Computed values

With GFN1-xTB (tight binding), we obtain for Sb substituting for Nb (3-fold site) in Nb2W2S7Te (P3m1) (16.7% Sb) (remark: doubtful: it relaxed to a cell whose proportions differ from the given one's by over 8%) an average DOS within approximately ±0.4 eV of the Fermi level of 0.487 states/eV per atom.

Calculations on a neutral O vacancy defect (next to 2 Sc) in Ba₃Sc₂ZrO₉ (P-3m1, no. 164) (simulation box of 30 atoms) with r²SCAN yield an average DOS within approximately ±0.4 eV of the Fermi level of 0.586 states/eV per atom.

With GGA-PBEsol, we obtain for Bi substituting for Si in Fe2Si (P-3m1) (1 in 12) an average DOS within approximately ±0.4 eV of the Fermi level of 0.724 states/eV per atom, a degree of spin polarisation around EF of 18.78 %, a net μ_spin per cell of 25.28 Bohr magnetons and a largest on-site spin moment of 2.578 Bohr magnetons.

Calculations on Ti₈Al₇Ge (Fmmm, no. 69) (mid pair) with r²SCAN yield an average DOS within approximately ±0.4 eV of the Fermi level of 0.742 states/eV per atom and an energy change ΔE on forming the pair from isolated defects of 0.048 eV.

With GGA-PBEsol, we obtain for TaNbFe₂Co₂Ga₂ (P-4m2, no. 115) an average DOS within approximately ±0.4 eV of the Fermi level of 0.632 states/eV per atom, a degree of spin polarisation around EF of 49.95 %, a largest on-site spin moment of 0.566 Bohr magnetons, a MAE (positive for easy axis) of 0.000 meV/atom, a magnetocrystalline anisotropy constant K (K > 0 for an easy axis) of -0.003 MJ/m³ and a M_orb for the most magnetic atomic species of 0.000 Bohr magnetons.

With LDA, we obtain for Hf substituting for Ta (12-fold site) in Ta₃B₂ (P4/mbm, no. 127) (1/24 substitution) (remark: doubtful: the average over energy may be far from the value at the Fermi level itself, and can even change the other way) an average DOS within approximately ±0.4 eV of the Fermi level of 0.320 states/eV per atom.

With optPBE-vdW, we obtain for Mn₂CoPtNi₂Al₂ (P-4m2, no. 115) an average DOS within approximately ±0.4 eV of the Fermi level of 0.523 states/eV per atom, a degree of spin polarisation around EF of 6.40 % and a largest on-site spin moment of 3.170 Bohr magnetons.

With GAM, we obtain for a neutral Y vacancy defect in Y₂Pd₆B (P4/mmm, no. 123) (simulation box of 36 atoms) an average DOS within approximately ±0.4 eV of the Fermi level of 0.306 states/eV per atom.

With LDA, we obtain for RhPt₂Ni₅ (I4/mmm, no. 139) an average DOS within approximately ±0.4 eV of the Fermi level of 1.741 states/eV per atom, a degree of spin polarisation around EF of -26.00 % and a largest on-site spin moment of 0.732 Bohr magnetons.

With r2SCAN+SOC, we obtain for Ga substituting for B (site 1 of 3) in Nb2B3 (C2/c) (1 in 30) an average DOS within approximately ±0.4 eV of the Fermi level of 0.280 states/eV per atom.

With GGA-PBEsol, we obtain for Sn substituting for Nb (12-fold site) in Nb₅Se₄ (I4/m, no. 87) (1/15 substitution) an average DOS within approximately ±0.4 eV of the Fermi level of 0.599 states/eV per atom.

Calculations on N substituting for C in Ti₃AlC (Cmcm, no. 63) (1/6 substitution) with LDA yield an average DOS within approximately ±0.4 eV of the Fermi level of 0.713 states/eV per atom.

With rev-vdW-DF2, we obtain for ZrRuPdGa (I-4m2, no. 119) an average DOS within approximately ±0.4 eV of the Fermi level of 0.350 states/eV per atom.

With r²SCAN, we obtain for Zr₅Ta₃Co₂Ni₂ (Cm, no. 8) an average DOS within approximately ±0.4 eV of the Fermi level of 0.991 states/eV per atom and an energy of mixing ΔE_mix (reference states: Ta₄CoNi and Zr₄CoNi, both in space group Cmme) of 40.32 meV/atom.

With HSE06, we obtain for MoAlCu₄ (C2, no. 5) an average DOS within approximately ±0.4 eV of the Fermi level of 0.329 states/eV per atom, a degree of spin polarisation around EF of -26.64 % and a largest on-site spin moment of 0.757 Bohr magnetons.

With GGA-PBEsol, we obtain for Mn₃FeCo₂Ni₁₀ (Fmmm, no. 69) an average DOS within approximately ±0.4 eV of the Fermi level of 1.136 states/eV per atom, a degree of spin polarisation around EF of 8.73 % and a largest on-site spin moment of 2.930 Bohr magnetons.